With r2SCAN, we obtain for Sr3Ir2Ga3 [Cmcm] a states at Fermi level with spin-orbit coupling of 0.63 per eV per atom.
With r2SCAN, we obtain for Ti3WIr2 [Cmmm] a states at Fermi level with spin-orbit coupling of 0.36 per eV per atom and a cohesive energy with spin-orbit coupling of 6.45 eV/atom.
Calculations on NaRhUS3 [Cmcm] with r2SCAN yield a states at Fermi level with spin-orbit coupling of 0.40 per eV per atom.
Calculations on Rh2PtCu [R3m] with r2SCAN yield a states at Fermi level with spin-orbit coupling of 1.22 per eV per atom and a cohesive energy with spin-orbit coupling of 4.91 eV/atom.
Calculations on WMoCr2 [P4/mmm] with r2SCAN yield a states at Fermi level with spin-orbit coupling of 0.45 per eV per atom.
Calculations on NiIrCuGe [F-43m] with r2SCAN yield a states at Fermi level with spin-orbit coupling of 0.51 per eV per atom.
Calculations on Ti5Ta2Nb5 [C2/m] with r2SCAN yield a states at Fermi level with spin-orbit coupling of 1.35 per eV per atom and a cohesive energy with spin-orbit coupling of 5.80 eV/atom.
With r2SCAN, we obtain for PtAuAl4 [P4/mmm] a states at Fermi level with spin-orbit coupling of 0.35 per eV per atom.